Simulation summary

With PBE+D3(BJ), we obtain for orthorhombic AuITe2 (Pmma, #51) (ε_biax = -3% in the (010) plane) (remark: doubtful) a density of states within about 0.2 eV of the Fermi level of 0.130 states/eV per atom.